Computed values

PET-OMAD-S (machine-learned potential) run on CaCuP (space group P63/mmc, No. 194), uniaxial [0001] strain of +3% finished: volume = 18.2 Å³/atom